First-principles data

At the TASK on r2SCAN+rVV10 geometries level, a w-Al0.67Sc0.33N(0001) capacitor (Pt(111) electrodes, shorted, V = 0) (8 cation planes thick, ordered alloy with zigzag chains of the rarer cation, fcc Pt strained to fit the film, abrupt single-domain model, with 1/3 N added for each outermost cation at its top interface) (remark: not checked against measurements; such voltages were far off in lab checks, mostly with the wrong sign) shows a built-in voltage Vbi (top minus bottom electron barrier, D = 0) of 0.25 V.

According to RPBE on r2SCAN+rVV10 geometries, a ferroelectric Pca2_1 Hf0.5Zr0.5O2(001) film sandwiched between Mo(110) electrodes under short-circuit conditions (8 cation planes thick, ordered alloy, bcc Mo strained to fit the film, abrupt single-domain model, polarization counted from cubic fluorite, with 1/2 O added and 1/2 H added for each outermost cation at its top interface) (remark: not checked against measurements; such voltages were far off in lab checks, mostly with the wrong sign) has a built-in voltage Vbi (top minus bottom electron barrier, D = 0) of 0.14 V.

According to RPBE on r2SCAN+rVV10 geometries, a ferroelectric Pca2_1 Hf0.5Zr0.5O2(111) film sandwiched between Ru(0001) electrodes under short-circuit conditions (6 cation planes thick, ordered alloy, hcp Ru strained to fit the film, abrupt single-domain model, polarization counted from cubic fluorite, with Nb in place of all the outermost cations and 1/2 O added for each outermost cation at its top interface) (remark: not checked against measurements; such voltages were far off in lab checks, mostly with the wrong sign) has a built-in voltage Vbi (top minus bottom electron barrier, D = 0) of -0.31 V.

According to TASK on r2SCAN+rVV10 geometries, a shorted capacitor of polar (Pca21) Hf0.5Zr0.5O2 (001) between W(110) electrodes (8 cation planes thick, ordered alloy, bcc W strained to fit the film, abrupt single-domain model, polarization counted from cubic fluorite, with 1 O removed for each outermost cation at its top interface) (remark: not checked against measurements; such voltages were far off in lab checks, mostly with the wrong sign) has a built-in voltage Vbi (top minus bottom electron barrier, D = 0) of -0.82 V.

At the PBEsol on r2SCAN+rVV10 geometries level, a shorted capacitor of tetragonal (P4mm) PbTiO3 (001) between SrO-ended SrRuO3(001) electrodes (17 cation planes thick, ending in TiO2, cubic perovskite SrRuO3 strained to fit the film, abrupt single-domain model, with Zr in place of all the outermost cations at its top interface) (remark: not checked against measurements; sensitive to spin; a band edge is near the Fermi level in r2SCAN+rVV10, so carriers may spill into the film; carriers spilled into the film in r2SCAN+rVV10, so barriers and fields reflect a pinned band edge, not the interface; such voltages were far off in lab checks, mostly with the wrong sign) shows a built-in voltage Vbi (top minus bottom electron barrier, D = 0) of -0.21 V.

At the LDA on r2SCAN+rVV10 geometries level, a P4mm BaTiO3(001) slab between two RuO2-terminated SrRuO3(001) electrodes held at the same potential (17 cation planes thick, ending in BaO, cubic perovskite SrRuO3 strained to fit the film, abrupt single-domain model, with Pb in place of all the outermost cations at its top interface) (remark: not checked against measurements; sensitive to spin; a band edge may be pinned at the Fermi level; a band edge is near the Fermi level in r2SCAN+rVV10, so carriers may spill into the film; such voltages were far off in lab checks, mostly with the wrong sign) shows a built-in voltage Vbi (top minus bottom electron barrier, D = 0) of -0.06 V.